| Formula | Space group | System | Functional | Result |
|---|---|---|---|---|
| α-trilithium nitride | - | (0001) plane strained biaxially by +1%, remaining dimensions unchanged | PBEsol | energy relative to the unstrained cell 0.698 meV/atom; mean in-plane stress, positive in tension 1.530 GPa |
| Ge1 Si1 Ta6 | Pm3̄, No. 200 | (001) plane strained biaxially by +2%, remaining dimensions unchanged | MACE-MPA-0 (machine-learned potential) | energy relative to the unstrained cell 18.75 meV/atom; mean in-plane stress, positive in tension 8.282 GPa |
| InGaAl2Sb4 | Cm | - | PBE | transverse speed of sound in a polycrystal 2.340 km/s; elastic Debye temperature 244.7 K |
| Mo2 W1 | Fmmm, No. 69 | - | PBEsol | volume 15 Å³/atom |
| Al2 Ga1 In1 O6 | R3, No. 146 | - | LDA | hole mass (harmonic mean over directions) 1.719 m_e; shear modulus (Hill average) 105.9 GPa; Young's modulus (Hill average) 273.6 GPa; elastic constant C11 400.6 GPa; elastic constant C12 165.6 GPa |
| Cd1 Te2 Zn1 | R3m, No. 160 | - | HSE06@PBE | calculated smallest direct gap 1.338 eV |
| Al1 Ga1 N2 | P3m1, No. 156 | +1% biaxial strain parallel to (0001) | GW (G0W0@PBE) | calculated smallest direct gap 4.072 eV |
| fluorite-type cobalt disilicide | Fm3̄m, No. 225 | (001) plane strained biaxially by +2.4%, remaining dimensions unchanged | PW91 | density of states within about 0.2 eV of the Fermi level 0.376 states/eV per atom; mean Fermi velocity 6.987 10⁵ m/s; energy relative to the unstrained cell 16.00 meV/atom |